HSE predicts that the (01-12) surface of Co3InSnS2 (space group R-3m) (ending in CoInSn over S, from the bulk band edges) has an EA of 3.56 eV.

HSE predicts that F on S's site in Cd5SeS4 (space group R3m) (site 3a at 0 0 0.25) has a transition level ε(1+/0) measured from the VBM of 1.69 eV and a transition level ε(1+/0) measured down from the CBM of 0.03 eV.